DFT-r2SCAN predicts that monoclinic O5SbV [#15] has a lattice constant a of 7.099 Å, a lattice constant b of 8.630 Å and a lattice constant c of 7.206 Å. DFT-HSE06 gives orthorhombic Mo3NbV(010) surface [#63] (film 15.6 angstroms in thickness) a theoretical band gap of 0.00 eV. DFT-HSE06 gives tetragonal FeNb2PtSn2 [#122] a theoretical widest gap near the Fermi level of 1.106 eV and a theoretical gap between filled and empty levels of 1.106 eV. DFT-HSE06 predicts that Ir at the Rh position (IrRh) in cubic H6KRhSr [#216] (1 of 8 replaced) has a theoretical widest gap near the Fermi level of 4.244 eV and a theoretical gap between filled and empty levels of 4.244 eV.